Calculated properties

## (101) surface of α-cristobalite SiO₂ with 4.9 Q³ silanols/nm², band of the O-H stretch of hydrogen-bonded OH bonded to Si (one mode per cell) at the reacting site after the step O-HfCl3* + tBuOH → O-HfCl2(OtBu)* + HCl (earlier: HfCl4 binds at O-H and loses Cl as HCl), 1.6 nm² cell
rev-vdW-DF2 results
remark: the product may have lower forms
average length of the stretching bonds: 0.996 Å